## Co in P63/mmc, cleavage through a sheet of Sc on Co sites in the (0001) plane, 4.78 Sc per nm² or 1 per 4 primitive cells of the plane, neutral cell, cut between atomic planes 1.98 Å apart
GGA-PBEsol results
largest local moment μ_max for a cleavage gap opened by 0.25 Å without relaxation: 1.67 μB
largest local moment μ_max for a cleavage gap opened by 0.45 Å without relaxation: 1.72 μB
largest local moment μ_max for a cleavage gap opened by 0.56 Å without relaxation: 1.74 μB
largest local moment μ_max for a cleavage gap opened by 0.65 Å without relaxation: 1.76 μB
largest local moment μ_max for a cleavage gap opened by 0.9 Å without relaxation: 1.78 μB
largest local moment μ_max for a cleavage gap opened by 1.4 Å without relaxation: 1.80 μB

## RuAl in Pm-3m, freestanding 1.05 nm thick membrane with (110) surface orientation, made, 5-atomic-layer slab, ordered H adsorption on the top side at a coverage of 7.9 × 10¹⁴ atoms/cm²
r²SCAN results
remark: magnetic here, unlike the bulk, perhaps spuriously; functionals differ widely on its moments
largest atomic moment, m_max: 0.41 μB
minimum atomic magnetic moment m_min (negative when opposite to the largest moment): -0.04 μB
net magnetic moment per 11-atom cell (sum of atomic moments): 0.46 μB

## CoSi in P2_13, freestanding 0.44 nm thick membrane with (100) surface orientation, made, 8 atomic planes, top and bottom Co/Si-terminated and truncated 0.87 Å above the next Co/Si plane
RPBE on rescaled r²SCAN geometries results
remark: the relaxation wasn't fully converged; functionals differ widely on its moments; a lower magnetic state may have been missed
largest atomic moment, m_max: 0.00 μB

## Ta in Im-3m, freestanding [111]-oriented nanowire, 0.98 nm in diameter,, 12 atoms per period
RPBE on rescaled r²SCAN geometries results
remark: functionals differ widely on its moments
largest atomic moment, m_max: 0.16 μB
minimum atomic magnetic moment m_min (negative when opposite to the largest moment): 0.00 μB
net magnetic moment per 12-atom cell (sum of atomic moments): 0.99 μB

## Rh in Fm-3m, freestanding [111]-oriented nanowire, 0.8 nm in diameter,, 24 atoms per period
r²SCAN results
remark: magnetic here, unlike the bulk, perhaps spuriously
largest atomic moment, m_max: 0.72 μB
minimum atomic magnetic moment m_min (negative when opposite to the largest moment): 0.04 μB
net magnetic moment per 24-atom cell (sum of atomic moments): 8.72 μB

## Ru in P6_3/mmc, freestanding [2-1-10]-oriented nanowire, 0.8 nm in diameter,, 10 atoms per period
r²SCAN results
remark: magnetic here, unlike the bulk, perhaps spuriously; functionals differ widely on its moments
largest atomic moment, m_max: 0.55 μB
minimum atomic magnetic moment m_min (negative when opposite to the largest moment): -0.09 μB
net magnetic moment per 10-atom cell (sum of atomic moments): 1.34 μB